First-principles data

Cl3FK2V [Immm, no. 71], AFM, alternating (001) planes by GGA-PBEsol → net moment 0.00 μB/atom
AlNiPtRu [F-43m, no. 216] by GGA-PBEsol → volume 13.3 Å³/atom
Pt3Se4 [C2/m] by r²SCAN+rVV10 (remark: doubtful: it includes the strain energy of another functional's geometry) → energy of formation -0.21 eV/atom
Ba2Ni3O2Sb2 [I4/mmm, no. 139] by WC (remark: doubtful) → largest spin moment on one atom 0.629 μB
Br3ClI2Rb2W [Fmm2, no. 42] by HSE (remark: doubtful) → theoretical band gap 0.26 eV
Cd4Mn6S3Se6Te [Pm, no. 6] by GGA-PBEsol → mean distance from the Mn site to its 4 nearest neighbours 2.519 Å
MoTa2Ti [Fm-3m, no. 225] by PET-MAD-S 1.6 (machine-learned potential) → volume 17.1 Å³/atom
PdSi3Ta3 [C2/m, no. 12], at the lattice parameters of Zr3PdSi3 by GGA-PBEsol (remark: doubtful: the average over energy may be far from the value at the Fermi level itself, and can even change the other way) → density of states within about 0.4 eV of the Fermi level 0.496 states/eV per atom